Computed values

[r2SCAN] monoclinic iron titanium sulfide FeTi4S8 (C2/m): mean-field transition temperature T_MF = 178 K, Curie-Weiss temperature θ_CW = 178 K
[r2SCAN] rhombohedral barium manganese hafnium oxide Ba4Mn3HfO12 (R-3m): mean-field transition temperature T_MF = 172 K, Curie-Weiss temperature θ_CW = -199 K
[r²SCAN+U] CaEuPBr (R3m): mean-field transition temperature T_MF = 11 K, Curie-Weiss temperature θ_CW = 11 K, magnon bandwidth W = 1.2 meV
[r2SCAN] rhombohedral cesium rhodium oxide Cs3Rh2O6 (R-3): mean-field transition temperature T_MF = 796 K
[r2SCAN] tetragonal magnesium zinc manganese oxide Mg14ZnMnO16 (P4/mmm): mean-field transition temperature T_MF = 147 K, Curie-Weiss temperature θ_CW = -145 K, magnon bandwidth W = 15 meV, highest magnon speed = 9.9 km/s
[r2SCAN] monoclinic copper manganese fluoride CuMn2F9 (C2/m): mean-field transition temperature T_MF = 371 K, Curie-Weiss temperature θ_CW = 371 K, magnon bandwidth W = 99 meV, spin-wave stiffness = 300 meV Å², exchange stiffness = 4.4 pJ/m
[r2SCAN] Ba2BiFeSe5 (Pnma): mean-field transition temperature T_MF = 54 K, magnon bandwidth W = 6.5 meV, highest magnon speed = 2.9 km/s
[r2SCAN] trigonal Na3Sr(BO3)2 (P-3m1): mean-field transition temperature T_MF = 152 K, Curie-Weiss temperature θ_CW = 152 K, magnon bandwidth W = 696 meV, spin-wave stiffness = 121 meV Å², exchange stiffness = 0.29 pJ/m
[r2SCAN] monoclinic NH4MnCl3 (P21/c): mean-field transition temperature T_MF = 140 K, Curie-Weiss temperature θ_CW = -147 K
[r2SCAN] tetragonal sodium lanthanum iron oxide NaLaFeO4 (I4mm): mean-field transition temperature T_MF = 724 K, Curie-Weiss temperature θ_CW = 723 K
[r2SCAN] orthorhombic silver copper ruthenium oxide AgCuRuO4 (Imma): mean-field transition temperature T_MF = 370 K, Curie-Weiss temperature θ_CW = -81 K
[r2SCAN] monoclinic Cr2Rh6Ir intermetallic (C2/m): mean-field transition temperature T_MF = 387 K, Curie-Weiss temperature θ_CW = 384 K